Simulation summary

A neutral In monovacancy (V_In) in rhombohedral ScInTe2 (scandium indium telluride) (R3m) (28-atom simulation cell, with respect to the elemental phases) was studied in GGA-PBEsol, where its energy of formation equals 0.14 eV.
A neutral Al monovacancy (V_Al) in hexagonal Ti4CrAlN2 (titanium chromium aluminum nitride) (P-6m2) (32-atom simulation cell, with respect to the elemental phases) was studied in LDA (remark: doubtful: it includes the strain energy of another functional's geometry), where its energy of formation equals 3.68 eV.
A neutral Sn monovacancy (V_Sn) (site 2 of 4) in monoclinic Sn5Ge7 (tin germanide) (P2) (Sn-rich limit, 24-atom supercell) was studied in r²SCAN, where its energy of formation equals 2.61 eV.
Within GGA-PBEsol, a neutral native Ti interstitial (Ti_i) in cubic Ti4N (titanium nitride) (Pm-3m) (N-rich limit, 35-atom supercell) is found to have an energy of formation of 4.43 eV.
A neutral O interstitial in Ga6As5Sb (P3m1) (36-atom cell, from the pure elements) was studied in LDA (remark: doubtful: it includes the strain energy of another functional's geometry), where its energy of formation equals -1.44 eV.
Within r²SCAN, a neutral Al monovacancy (V_Al) in orthorhombic FeAl2 intermetallic (Fddd) (Fe-rich limit, 48-atom supercell) (remark: doubtful) is found to have an energy of formation of 0.28 eV.
Within BEEF-vdW, a neutral Mg monovacancy (V_Mg) (site 1 of 3) in tetragonal Mg5Rh4In intermetallic (P4/mmm) (40-atom simulation cell, with respect to the elemental phases) (remark: doubtful: it includes the strain energy of another functional's geometry) is found to have an energy of formation of 3.18 eV.
Within LDA, neutral C in an interstitial position (C_i) in tetragonal Zr4NiGe (zirconium nickel germanide) (I422) (24-atom simulation cell, with respect to the elemental phases) (remark: doubtful: it includes the strain energy of another functional's geometry) is found to have an energy of formation of -0.55 eV.
A neutral C interstitial in K2FeC4O4 (Fddd) (44-atom cell, from the pure elements) was studied in LDA (remark: doubtful: it includes the strain energy of another functional's geometry), where its energy of formation equals 2.40 eV.
Within SevenNet-l3i5 (machine-learned potential), a neutral Zr monovacancy (V_Zr) in cubic HfZrMnFe intermetallic (F-43m) (32-atom simulation cell, with respect to the elemental phases) is found to have an energy of formation of 3.33 eV.
Within SCAN, a neutral Sn antisite on the Si site (Sn_Si) (site 3 of 3) in orthorhombic SnSiGe2 (Pmm2) (32-atom simulation cell, with respect to the elemental phases) (remark: doubtful: it includes the strain energy of another functional's geometry) is found to have an energy of formation of -0.11 eV.
A neutral Ca antisite on the Al site (Ca_Al) (site 3 of 3) in tetragonal Ca2Pt3PdAl4 intermetallic (P-4m2) (30-atom simulation cell, with respect to the elemental phases) was studied in MACE-MPA-0 (machine-learned potential), where its energy of formation equals 1.64 eV.